Calculated properties

Q: What does HSE06 ΔSCF on r2SCAN+rVV10 geometries give for a Mo atom (bonded to 2 O and 2 Cl, and to O and F of the surface) of intact adsorbed MoO2Cl2 on fluorinated wurtzite ZnO(10-10) (F coverage 11.9 nm⁻²) (at a coverage of 0.75/nm²) (remark: its lab check passed, but had no case like this; the surface is metastable, as it has a lower form; partly dissociated, with a bond stretched by over 18%; its calibration, in a metal, may not carry over; at best metastable, as a reacted form is lower; a bond of the surface opens; less sure, as electrons probably drifted into a level that the hole pulls down; functionals disagree widely; less sure for a transition metal in a compound)?
A: The Mo 3d5/2 BE (vs. E<sub>vac</sub> of the adsorbate-free surface, one-point calibration to experiment) is 240.21 eV.

Q: What does HSE06 give for the W-Sc pair (W<sub>Hf</sub>–Sc<sub>Hf</sub>) in ordered Hf<sub>0.5</sub>Zr<sub>0.5</sub>O<sub>2</sub> (No. 7) (polar orthorhombic phase, Hf and Zr in alternate (001) planes, charge 0, spin 1/2, about C1 symmetry, nucleus: Zr with 7 O at 2.03 to 2.25 Å, 3.47 Å from the atom with the most spin)?
A: The atomic spin population (Voronoi partitioning) is 0.003 electrons, the N<sub>s</sub>↑ − N<sub>s</sub>↓ in the atom's PAW sphere is 0.002 electrons and the integrated d spin density inside the atomic PAW sphere is 0.002 electrons.

Task: estimate the PBEsol ΔSCF on r2SCAN geometries result for the F-Al pair (F<sub>N</sub>–Al<sub>Ga</sub>) in hexagonal gallium mononitride (charge 0, atom: Al with 1 F at 1.75 Å and 3 N at 1.85 to 1.86 Å, part of the defect) (remark: such values missed their lab check, which had only other elements).
Answer: Al 2p XPS chemical shift vs. Al on the Ga site (q = 0) 0.53 eV

Q: What does HSE06-D3(BJ)//r2SCAN+rVV10 give for the reaction Hf(CO)* + CO(g) → Hf(CO)2* at a top Hf atom (originally bonded to 6 F) on amorphous form of HfOF<sub>2</sub> (surface area of 1.39 nm² per cell) (remark: not checked against measurements; a state may be metastable; one site of one small amorphous model)?
A: The reaction energy for uptake of the ligand is -0.36 eV.

Task: estimate the HSE06 on r2SCAN geometries result for the recoil ejection of Mo from the surface of monolayer of MoS2, then modified (S replaced by O: 2.9 per nm²) (kick along the outward normal to the Mo atom, which has 4 Mo-S and 2 Mo-O bonds to the surface and lies 1.66 Å below the highest atom, 1.40 nm² cell at 0 K) (remark: not checked against measurements).
Answer: neutral Mo removal energy at frozen geometry 14.10 eV

Q: What does HSE06 ΔSCF on r2SCAN geometries give for the Ti-C pair (Ti<sub>Si</sub>–C<sub>Si</sub>) in 4H-carborundum (4H polytype, charge 0, on the Si site with 4 C at 1.88 to 1.89 Å, atom: Ti with 4 C at 1.99 to 2.04 Å, part of the defect) (remark: such values missed their lab check, which had only other elements)?
A: The Ti 2p XPS chemical shift vs. Ti on the Si site (q = 0) is -0.06 eV.

Q: What does harmonic transition-state theory on r2SCAN+rVV10//rev-vdW-DF2 give for the splitting of surface-bound MoI<sub>4</sub> into adsorbed MoI<sub>3</sub> and one iodine adatom on the silicon-terminated (112) face of tetragonal MoSi<sub>2</sub> precovered with 7.3 hydrogen atoms per square nanometer (in-plane cell area 1.24 nm²) (remark: the same calculation in rev-vdW-DF2 missed its lab check on clean surfaces' barriers; the surface itself rearranges; the layer rearranges into a higher form than its reference, and a lower one may exist; it may split as it lands; may be too fast, as any rise to the separated fragments isn't counted)?
A: The log10 k<sub>fwd</sub> (s⁻¹) at 200 °C is 9.8, the log10 k<sub>fwd</sub> (s⁻¹) at 300 °C is 10.3 and the log10 k<sub>fwd</sub> (s⁻¹) at 400 °C is 10.6.

Task: estimate the rev-vdW-DF2 result for the band of the bend of OH bonded to In and Zr (the 3rd highest in wavenumber of 3 such; one mode per cell) at the reacting site after the step O-ZrCl3* + H2O → O-ZrCl2(OH)* + HCl (earlier: ZrCl4 binds at O-H and loses Cl as HCl) on amorphous InGaZnO<sub>4</sub> with 6.9 OH/nm² (in-plane cell area of 1.2 nm²) (remark: not checked against measurements; one small patch, and a learned potential made the glass; other bonds also changed, which the equation doesn't show; the product may have lower forms).
Answer: infrared band strength per cell for out-of-plane polarisation 9.4 km/mol

Task: estimate the HSE06 result for O_i near the a-Al<sub>2</sub>O<sub>3</sub>/a-InGaZnO<sub>4</sub> interface (d = 6.0 Å from interface 2 into the a-InGaZnO<sub>4</sub>, bonded to 2 O (charge +2), bonded to 1 Ga, 3 In and 1 Zn (charge -2)) (remark: one site in one model; the glass itself may hold the carrier; includes a wider rearrangement of the stack; the defect moves or rebonds away from this site; not converged with the cell's size; this method missed its lab check; includes rebonding).
Answer: mass-weighted displacement ΔQ between charge states 0 and -2 26.5 amu^½ Å

Q: What does r2SCAN on HSE06 geometries give for the Zn-Al pair (Zn<sub>Sn</sub>–Al<sub>Sn</sub>) in cassiterite (tin(IV) oxide) (charge -2, spin 1/2, about Cs symmetry, nucleus: Sn with 6 O at 1.99 to 2.12 Å, 3.67 Å from the atom with the most spin)?
A: The atomic spin population (Voronoi partitioning) is -0.001 electrons.

Task: estimate the PBEsol on HSE06 geometries result for an Os-on-Hf substitution in monoclinic hafnium(IV) oxide (charge -1, spin 1/2, about C1 symmetry, nucleus: Hf with 7 O at 2.03 to 2.26 Å, 3.33 Å from the atom with the most spin) (remark: hardly checked against measurements for such a metal; the isotropic part lacks core polarization).
Answer: isotropic component of the ¹⁷⁷Hf hyperfine tensor 16.7 MHz and axial part (A∥ − A<sub>iso</sub>)/2 of the ¹⁷⁷Hf hyperfine tensor 0.73 MHz

Q: What does RPBE//rev-vdW-DF2 give for atomically adsorbed hydrogen on F-covered Mo<sub>3</sub>Si(110) (Si-terminated, initial F coverage 14.8 per nm²) (in-plane cell area 1.35 nm²) (remark: the same calculation in rev-vdW-DF2 missed its lab check on clean surfaces; the surface itself rearranges; the layer rearranges into a lower form than its reference; may include a further rebuilding of the surface)?
A: The H<sub>2</sub>(g)-referenced formation energy is -0.08 eV and the ΔE<sub>ads</sub> relative to the clean surface (positive = weaker adsorption) is -0.14 eV.